Calculated properties

Ba2HOAt (C2/m) by hybrid DFT (HSE06) -> calculated energy gap 4.12 eV
iron trihydride (FeH3) (Pm-3m) by hybrid DFT (HSE06) -> calculated energy gap 0.00 eV
C14H10O6S (P21/m) by hybrid DFT (HSE06) -> calculated energy gap 3.87 eV
LaInGe (Cmcm) by hybrid DFT (HSE06) -> calculated energy gap 0.00 eV
K2Li2PuS4 (C2/m) by hybrid DFT (HSE06) -> calculated energy gap 2.08 eV
Ba2Cu2ThTe5 (C2/m) by hybrid DFT (HSE06) -> calculated energy gap 0.71 eV
C11H12F6 (P-1) by hybrid DFT (HSE06) -> calculated energy gap 4.75 eV
SrPdAl4 (Cmcm) by DFT (r2SCAN) -> calculated energy gap 0.00 eV
Sr3Ni2Sn3 (C2/m) by DFT (r2SCAN) -> calculated energy gap 0.00 eV
RaMgS2 (Pmmn) by r²SCAN+rVV10 -> calculated energy gap 2.83 eV
Ba4ScPu3O12 (Im-3m) by hybrid DFT (HSE06) -> calculated energy gap 0.00 eV
K3Tm2SbTe6 (C2/m) by hybrid DFT (HSE06) (remark: 4f levels left out) -> calculated energy gap 2.52 eV
Y6C2NSe3 (C2/m) by DFT (r2SCAN) -> calculated energy gap 0.00 eV
BaY2Mg3 (P4/mmm) by DFT (r2SCAN) -> calculated energy gap 0.00 eV
Ni2RhI6 (C2/m) by hybrid DFT (HSE06) -> calculated energy gap 0.81 eV
RhInSn (I4/mmm) by hybrid DFT (HSE06) -> calculated energy gap 0.00 eV
KCu2IBr2 (P21/m) by hybrid DFT (HSE06) -> calculated energy gap 3.30 eV
Ca2MoO4 (Pbca) by hybrid DFT (HSE06) -> calculated energy gap 1.77 eV
RuBi4Cl2 (I4/m) by hybrid DFT (HSE06) -> calculated energy gap 1.12 eV
C11H17NO5 (P21) by hybrid DFT (HSE06) -> calculated energy gap 5.12 eV
CeZn3 (Cmcm) by DFT (r2SCAN) -> calculated energy gap 0.00 eV
magnesium arsenate (Mg3(AsO4)2) (I-4) by hybrid DFT (HSE06) -> calculated energy gap 5.45 eV
Ba2GaTaO6 (Fm-3m) by hybrid DFT (HSE06) -> calculated energy gap 5.52 eV
SrCaSn (P2_1/m) by hybrid DFT (HSE06) -> calculated energy gap 0.70 eV